| Crystal | Symmetry | Case | Functional | Remark | Top optical phonon [cm⁻¹] |
|---|---|---|---|---|---|
| Ge$_{5}$C | P$\bar{3}$m1 | - | DFT-r2SCAN | without LO-TO splitting | 631 |
| NaO3 | P21 | +1% uniaxial strain along [001], other dimensions held | DFT-PBEsol | without LO-TO splitting | 1066 |
| BeInAlSe$_{4}$ | I$\bar{4}$ | - | DFT-r2SCAN | without LO-TO splitting | 473 |
| RbPbI$_{3}$ | I4/mcm | - | PET-OMat-S (machine-learned potential) | without LO-TO splitting | 110 |
| Ag2GeSeTe | P21/m | - | DFT-PBEsol | without LO-TO splitting | 216 |
| CaAuF$_{5}$ | P$\bar{1}$ | ε$_{biax}$ = +1% in the (001) plane, all other strains zero | DFT-r2SCAN | without LO-TO splitting | 604 |
| KNa2POS3 | Cm | +3% biaxial strain in the (001) plane | DFT-PBEsol | without LO-TO splitting | 999 |
| Ta$_{3}$W$_{2}$V | P4/mmm | - | SevenNet-l3i5 (machine-learned potential) | without LO-TO splitting | 232 |